Simulation summary

SiSn (10$\bar{1}$0) (P$\bar{3}$m1), 7.3 Å film, hydrogen-capped by PBEsol → excess energy per unit surface area vs. the bulk and free H$_{2}$ molecules 0.277 J m-2
bismuth niobate (Cmc2$_{1}$) by SevenNet-0 (machine-learned potential) → frequency of the lowest Γ-point optical mode (negative values denote imaginary frequencies) -83.62 cm-1
MgY$_{2}$Pd$_{3}$Al$_{4}$ (P$\bar{4}$m2) by PBEsol → mean density of states in a window of roughly ±0.4 eV centred on E$_{F}$ 0.586 states/eV per atom
Ag$_{2}$TeS (110) (Cmc2$_{1}$), 12.2 Å film by PBEsol → average nearest-neighbor distance 2.497 Å, extent of the slab's atomic coordinates along the surface normal 10.46 Å, shortest interatomic distance 2.404 Å
CaRuO$_{4}$ (I4$_{1}$/amd), Mg$_\text{Ca}$ center, 1 in 6 by PBEsol → total magnetic moment per cell 0.000 Bohr magnetons, maximum local spin moment 0.813 Bohr magnetons
Ni2CuIn2 (P3m1) by HSE06 → mean density of states in a window of roughly ±0.2 eV centred on E$_{F}$ 0.424 states/eV per atom
MgHfNiZn (F$\bar{4}$3m) by LDA → mean density of states in a window of roughly ±0.2 eV centred on E$_{F}$ 0.554 states/eV per atom, ⟨v$_{F}$⟩ 4.021 10⁵ m/s
NiAs-type magnesium telluride (P6$_{3}$/mmc), Ta$_\text{Mg}$ center, 1 in 36 by r2SCAN → energy of substitution 3.07 eV
Sr$_{2}$Cu (I4/mmm) by mBEEF → mean density of states in a window of roughly ±0.2 eV centred on E$_{F}$ 1.000 states/eV per atom, ⟨v$_{F}$⟩ 3.912 10⁵ m/s
Hf$_{2}$VRh$_{5}$ (Pbam) by r2SCAN → mean density of states in a window of roughly ±0.4 eV centred on E$_{F}$ 0.652 states/eV per atom
MnGa2O4 (I-4), Pb substituting for Ga (site 2 of 2), 1 in 10 by r2SCAN → total magnetic moment per cell 24 Bohr magnetons, maximum local spin moment 4.198 Bohr magnetons
Au$_{5}$Ag$_{6}$Ga, (001)-cut slab, about 12 Å thick ({110} on the underlying tetragonal axes), with In for the outermost Ag by r2SCAN (remark: doubtful) → mean density of states in a window of roughly ±0.2 eV centred on E$_{F}$ 0.376 states/eV per atom
IrAl$_{6}$Si$_{2}$ (P31m), neutral Ir$_\text{Al}$ center (4-fold site), 27-atom cell by LAK → mean density of states in a window of roughly ±0.4 eV centred on E$_{F}$ 0.280 states/eV per atom
La2NiCdSb4 (P-4m2), neutral Ni-on-Cd antisite, 32-atom cell, from the pure elements by r2SCAN → formation energy 0.03 eV
MoSi (P4/nmm), neutral H$_\text{i}$ center, 32-atom cell by HSE06 → mean density of states in a window of roughly ±0.4 eV centred on E$_{F}$ 0.281 states/eV per atom
Yb2Pd5Pt (I4/mmm) by r2SCAN → volume 16.9 Å³/atom
RuCo$_{2}$Ni (P$\bar{6}$m2) by N12 → mean density of states in a window of roughly ±0.4 eV centred on E$_{F}$ 1.403 states/eV per atom, spin polarization near the Fermi level -29.45 %, maximum local spin moment 1.324 Bohr magnetons
BaAl$_{2}$Ti$_{2}$O$_{8}$ (P$\bar{3}$), neutral Ti$_\text{Al}$ center, 26-atom cell by r2SCAN → total magnetic moment per cell 1 Bohr magnetons, maximum local spin moment 0.330 Bohr magnetons
Pb$_{5}$STe$_{4}$ (Immm) by PBEsol → orientationally averaged effective hole mass (harmonic average) 0.141 m0
LiSrAs (Pnma), (010) surface, 9.0 Å film by BEEF-vdW → ionisation energy 3.38 eV
NbCuAl (I4mm), neutral V$_\text{Nb}$ center, 27-atom cell by r2SCAN → mean density of states in a window of roughly ±0.4 eV centred on E$_{F}$ 0.416 states/eV per atom
Sc$_{2}$AlSi$_{2}$ (P4/mbm) by r2SCAN → unit-cell edge length a 6.578 Å, c lattice constant 4.013 Å, ρ$_{calc}$ 3.309 g/cm3, average nearest-neighbor distance 2.547 Å, Al–neighbour distance averaged over the 4 closest atoms 2.596 Å
CaY$_{4}$Rh$_{5}$ (P4/mmm) by SevenNet-0 (machine-learned potential) → frequency of the lowest Γ-point optical mode (negative values denote imaginary frequencies) 35.93 cm-1
Rb2HfF6 (P-3m1), (11-20) surface, 6.1 Å film by LDA → CBM depth below vacuum 1.44 eV